monoclinic CdSSe5Zn5 in Cm, neutral sulfur-on-selenium antisite defect (SSe) (site 5 of 5), 36-atom host supercell by hybrid DFT (HSE06) -> average outward movement of the atoms coordinating the defect site -0.086 Å, max. displacement of host atoms 0.091 Å
tetragonal Ca2Cu3Ga4In in P-4m2, neutral gallium-on-calcium antisite defect (GaCa), 30-atom host supercell by DFT (r2SCAN) -> average outward movement of the atoms coordinating the defect site -0.082 Å, max. displacement of host atoms 2.187 Å
Au4In3SnSb4 in Cm, neutral In vacancy (next to 4 Au, 3 Sb and 3 Sn), 36-atom cell by DFT (r2SCAN) -> average outward movement of the atoms coordinating the defect site -0.059 Å, max. displacement of host atoms 0.190 Å
hexagonal Ge2HfRh3 in P63/mmc, neutral hafnium-on-rhodium antisite defect (HfRh) (14-fold site), 36-atom host supercell by DFT (r2SCAN) -> average outward movement of the atoms coordinating the defect site 0.045 Å, max. displacement of host atoms 0.108 Å
VNi6Si in P4/mmm, neutral Ni-on-Si antisite, 32-atom cell by DFT (r2SCAN) -> average outward movement of the atoms coordinating the defect site 0.018 Å, max. displacement of host atoms 0.032 Å
orthorhombic Ga2InN6Sc3 in Amm2, neutral indium-on-scandium antisite defect (InSc) (site 3 of 3), 24-atom host supercell by DFT (r2SCAN) -> average outward movement of the atoms coordinating the defect site 0.037 Å, max. displacement of host atoms 0.151 Å
Y2Ni4CuAs3 in P-4m2, neutral Ni-on-As antisite (5-fold site), 30-atom cell by DFT (r2SCAN) -> average outward movement of the atoms coordinating the defect site -0.008 Å, max. displacement of host atoms 0.067 Å
tetragonal AgPt9Y2 in P4/mmm, neutral platinum-site vacancy (VPt) (site 4 of 4), 24-atom host supercell by DFT (r2SCAN) -> average outward movement of the atoms coordinating the defect site -0.033 Å, max. displacement of host atoms 0.164 Å
Ti4CrCN4 in R-3m, neutral C vacancy, 40-atom cell by DFT (r2SCAN) -> average outward movement of the atoms coordinating the defect site 0.080 Å, max. displacement of host atoms 0.082 Å
rhombohedral AgPd4Sc3 in R-3m, neutral scandium-site vacancy (VSc) (14-fold site), 32-atom host supercell by DFT (r2SCAN) -> average outward movement of the atoms coordinating the defect site -0.071 Å, max. displacement of host atoms 0.565 Å
orthorhombic MgPb2S3 in Immm, neutral lead-site vacancy (VPb), 30-atom host supercell by DFT (r2SCAN) -> average outward movement of the atoms coordinating the defect site 0.087 Å, max. displacement of host atoms 0.328 Å
tetragonal RhRu3Y4 in P4/mmm, neutral ruthenium-site vacancy (VRu) (site 1 of 3), 32-atom host supercell by DFT (r2SCAN) -> average outward movement of the atoms coordinating the defect site -0.002 Å, max. displacement of host atoms 0.016 Å
trigonal C3Nb3TaV2 in P3m1, neutral carbon-site vacancy (v_C) (next to 3 Ta and 3 V), 36-atom host supercell by DFT (r2SCAN) -> average outward movement of the atoms coordinating the defect site 0.041 Å, max. displacement of host atoms 0.085 Å
rhombohedral Mg3S2Se5Zn4 in R3m, neutral magnesium-site vacancy (VMg) (next to 3 S and 1 Se), 42-atom host supercell by DFT (r2SCAN) -> average outward movement of the atoms coordinating the defect site 0.042 Å, max. displacement of host atoms 0.218 Å
trigonal CoO6RuSr in P312, neutral oxygen-site vacancy (VO), 27-atom host supercell by DFT (r2SCAN) -> average outward movement of the atoms coordinating the defect site 0.224 Å, max. displacement of host atoms 0.281 Å
monoclinic O6Pb2SbY in C2/m, neutral antimony-site vacancy (VSb), 40-atom host supercell by DFT (r2SCAN) -> average outward movement of the atoms coordinating the defect site 0.232 Å, max. displacement of host atoms 0.744 Å
rhombohedral BaS in R-3m, neutral sulfur-site vacancy (VS), +0.8% biaxial strain in the (111) plane, 32-atom supercell by DFT (PBEsol) -> average outward movement of the atoms coordinating the defect site 0.078 Å, max. displacement of host atoms 0.078 Å
Ti3Pt5 in P4/mmm, neutral Pt vacancy (next to 2 Pt and 8 Ti), 32-atom cell by DFT (r2SCAN) -> average outward movement of the atoms coordinating the defect site -0.047 Å, max. displacement of host atoms 0.060 Å
monoclinic Cu8InMg3 in Cm, neutral copper-site vacancy (VCu) (site 6 of 6), 36-atom host supercell by DFT (PBEsol) -> average outward movement of the atoms coordinating the defect site -0.035 Å, max. displacement of host atoms 0.067 Å
cubic CuIrMo6 in Pm-3, neutral molybdenum-on-iridium antisite defect (MoIr), 32-atom host supercell by DFT (r2SCAN) -> average outward movement of the atoms coordinating the defect site 0.013 Å, max. displacement of host atoms 0.019 Å
tetragonal ordered Hf0.5Ti0.5Rh3 in P4/mmm, neutral rhodium-on-titanium antisite defect (RhTi), 32-atom host supercell by DFT (r2SCAN) -> average outward movement of the atoms coordinating the defect site -0.020 Å, max. displacement of host atoms 0.035 Å
trigonal HfPd2PtTe8 in P3m1, neutral tellurium-site vacancy (VTe) (site 7 of 8), 36-atom host supercell by DFT (r2SCAN) -> average outward movement of the atoms coordinating the defect site 0.078 Å, max. displacement of host atoms 0.120 Å
Cd6SeTe5 in P3m1, neutral Se-on-Te antisite (site 1 of 5), 36-atom cell by DFT (r2SCAN) -> average outward movement of the atoms coordinating the defect site -0.137 Å, max. displacement of host atoms 0.150 Å
tetragonal BPt2Rh4Sc2 in I4/mmm, neutral platinum-on-rhodium antisite defect (PtRh), 36-atom host supercell by DFT (r2SCAN) -> average outward movement of the atoms coordinating the defect site 0.029 Å, max. displacement of host atoms 0.029 Å
clinopyroxene FeGe2NaO6, neutral oxygen-site vacancy (VO) (2-fold site), 40-atom host supercell by DFT (r2SCAN) (remark: not the ground state) -> average outward movement of the atoms coordinating the defect site -0.056 Å, max. displacement of host atoms 0.319 Å
monoclinic C2Co3O10Se2 in C2/m, neutral cobalt-on-selenium antisite defect (CoSe), 34-atom host supercell by DFT (r2SCAN) -> average outward movement of the atoms coordinating the defect site 0.183 Å, max. displacement of host atoms 0.254 Å
tetragonal Mg2Pd9W in P4/mmm, neutral tungsten-on-magnesium antisite defect (WMg), 48-atom host supercell by DFT (r2SCAN) -> average outward movement of the atoms coordinating the defect site -0.052 Å, max. displacement of host atoms 0.083 Å
monoclinic Mo4S3Se2Te3 in Pm, neutral sulfur-on-tellurium antisite defect (STe) (site 3 of 3), 24-atom host supercell by r²SCAN+rVV10 -> average outward movement of the atoms coordinating the defect site -0.053 Å, max. displacement of host atoms 0.061 Å
tetragonal MnPdPt14 in P4/mmm, neutral manganese-on-platinum antisite defect (MnPt) (site 3 of 5), 32-atom host supercell by DFT (PBEsol) -> average outward movement of the atoms coordinating the defect site -0.031 Å, max. displacement of host atoms 0.054 Å
tetragonal GaIrZr4 in P4/mcc, neutral zirconium-on-iridium antisite defect (ZrIr), 24-atom host supercell by DFT (r2SCAN) -> average outward movement of the atoms coordinating the defect site 0.090 Å, max. displacement of host atoms 0.110 Å
monoclinic Pb3S4Sn in Pm, neutral sulfur-site vacancy (VS) (site 4 of 4), 32-atom host supercell by rVV10 -> average outward movement of the atoms coordinating the defect site -0.113 Å, max. displacement of host atoms 0.295 Å
tetragonal CuRuZn2 in P4/mmm, neutral ruthenium-site vacancy (VRu), 32-atom host supercell by DFT (r2SCAN) -> average outward movement of the atoms coordinating the defect site -0.040 Å, max. displacement of host atoms 0.089 Å